{"formula": "tin magnesium selenide (SnMgSe2)", "sg": "P63mc, No. 186", "case": "under uniaxial strain of +1.6% in the [1-100] direction", "xc": "DD-PBE0", "calculated electronic band gap [eV]": 1.58}
{"formula": "Ga4P2AsSb", "sg": "I-4", "xc": "HSE06", "calculated electronic band gap [eV]": 1.50}
{"formula": "intermetallic BaMg2CdGa", "sg": "I4mm, No. 107", "xc": "AM05", "calculated electronic band gap [eV]": 0.00}
{"formula": "Al2InPAs2", "sg": "P3m1, No. 156", "xc": "HSE06", "calculated electronic band gap [eV]": 1.61}